DFT results

When the (100) surface plane of NbO$_4$V in P-42$_1$m (film 4.7 angstroms in thickness) is calculated with DFT (PBEsol), the surface energy σ is 1.10 J m⁻².
We ran SevenNet-l3i5 (machine-learned potential) on the (001) surface of HfZr2CN2 in Immm (14.7 Å film) and found that its surface energy σ is 1.72 J m⁻².
When ordered Al$_{0.5}$In$_{1.5}$O$_3$ in R3 is calculated with MACE-MPA-0 (machine-learned potential), the Hill shear modulus is 75.54 GPa, the VRH Young's modulus is 196.6 GPa, the C$_{11}$ is 295.7 GPa, the C$_{12}$ is 138.8 GPa, the C$_{13}$ is 100.5 GPa and the C$_{33}$ is 234.3 GPa.
We ran DFT (PBE) on a neutral V$_\text{O}$ center (3-fold site) in ordered K$_{0.5}$Li$_{0.5}$Ti$_2$O$_4$ in F-43m (28-atom cell, chemical potentials of the pure elements) and found that its ΔE$_f$ is 4.29 eV.
When Ge$_3$Si$_3$VW$_2$ in Cm is calculated with MACE-MPA-0 (machine-learned potential), the Hill shear modulus is 139.2 GPa, the VRH Young's modulus is 331.9 GPa, the highest zone-center phonon frequency of the computed cell is 304.0 1/cm, the ΔE$_{mix}$ vs. C2/m VW$_2$Si$_6$ and C2/m VW$_2$Ge$_6$ is 20.84 meV per atom, the ν$_H$ is 0.192 and the longitudinal sound speed in the polycrystalline material is 6.235 km/s.
When Ge$_6$NbTa$_2$ in C222 is calculated with DFT (PBE), the cell parameter a is 5.003 Å, the b-axis lattice constant is 8.664 Å, the c-axis lattice parameter is 6.816 Å, the ρ$_{calc}$ is 10.01 g/cm³, the mean nearest-neighbor separation is 2.686 Å and the minimum nearest-neighbour distance is 2.680 Å.
We ran DFT (PBEsol) on the (100) surface plane of Al$_3$NiRu in I4mm (film 6.1 angstroms in thickness) and found that its electronic density of states near the Fermi level (within about 0.2 eV) is 0.513 states/eV per atom.
We ran DFT (PBEsol) on PdNiSi2 in Pmn21 and found that its cell parameter a is 3.396 Å, its b-axis lattice constant is 5.363 Å, its c-axis lattice parameter is 5.823 Å, its ρ$_{calc}$ is 6.928 g/cm³, its mean nearest-neighbor separation is 2.333 Å and its minimum nearest-neighbour distance is 2.332 Å.
When a neutral V$_\text{Sb}$ center (site 1 of 4) in ordered Ga$_{0.6}$Al$_{0.4}$As$_{0.2}$Sb$_{0.8}$ in Imm2 (50-atom cell, chemical potentials of the pure elements) is calculated with DFT (PBEsol), the ΔE$_f$ is 2.85 eV.
When the (100) surface plane of PdScZn in Cmcm (film 4.3 angstroms in thickness) is calculated with DFT (PBEsol), the workfunction is 4.06 eV.
We ran PBE+D3(BJ) on GeAsSe in Pnna and found that its ΔE$_f$ is -0.14 eV/atom.
When ordered Sb$_2$SeS$_{0.5}$Te$_{1.5}$ in C2/m is calculated with SevenNet-l3i5 (machine-learned potential), the ΔE$_f$ is -0.18 eV/atom.
When the (11-20) surface plane of NiAs-type CrSb in P6$_3$/mmc (film 8.0 angstroms in thickness) is calculated with DFT-LDA (remark: doubtful: it includes the strain energy of another functional's geometry), the surface energy σ is 1.31 J m⁻².
When CoGePtSi in P2$_1$ is calculated with MACE-MPA-0 (machine-learned potential), the bulk modulus B$_0$ is 148 GPa.
We ran SevenNet-0 (machine-learned potential) on Ge$_4$ScV in F222 and found that its average volume per atom is 16.5 Å³/atom.
When the (110) surface plane of beta-LiPb (film 7.6 angstroms in thickness) is calculated with DFT (PBEsol) (remark: doubtful: it includes the strain energy of another functional's geometry), the surface energy σ is 0.57 J m⁻².
We ran DFT (PBE) on the (001) surface of anatase-type SnO2 in I41/amd (15.6 Å film) and found that its workfunction is 6.36 eV. Measurements on SnO2 (rutile, P42/mnm) find a work function of 4.9 eV (nominal, varies with doping and surface).
We ran DFT (PBE) on ordered CuGaSe$_{1.5}$S$_{0.5}$ in I4/mmm and found that its computed electronic band gap is 0.00 eV. In the lab, CuGaSe1.5S0.5 (alloy, I-42d) shows an optical gap of 1.67 eV (absorption).
When CaISbSr in P4/mmm is calculated with r²SCAN+D3(BJ), the C$_{44}$ is 14.66 GPa and the ν$_H$ is 0.233.
When Al$_3$Ga$_2$NP$_4$ in Cm is calculated with HSE06@PBE, the computed electronic band gap is 1.86 eV.
When the (101) surface plane of defect stannite Ga$_2$S$_4$Zn (film 4.6 angstroms in thickness) is calculated with r2SCAN meta-GGA, the CBM depth below vacuum is 4.11 eV.
We ran DFT (PBEsol) on a neutral H$_\text{i}$ center in CaI$_2$ in Pnnm (supercell size: 24 atoms, chemical potential limit: Ca-rich) and found that its ΔE$_f$ is 2.00 eV.
We ran DFT (PBE) on β-W and found that its electronic density of states near the Fermi level (within about 0.4 eV) is 0.442 states/eV per atom.
We ran PBE0@PBE on SiC7 in P-42m (under -1% of biaxial strain in the (001) plane) and found that its computed largest gap near E$_F$ is 4.287 eV and its computed highest occupied to lowest unoccupied eigenvalue gap is 4.287 eV.